First-principles data

[EAM (force field)] AgAl2Cu (P3m1, no. 156) (remark: doubtful: it relaxed to a cell whose proportions differ from the given one's by over 8%): C44 = 25.50 GPa, Poisson's ratio νH in the Hill approximation = 0.361, isotropic aggregate VP = 4.890 km/s, speed of sound (shear waves, polycrystal) = 2.277 km/s, Debye temperature from elastic constants = 304.6 K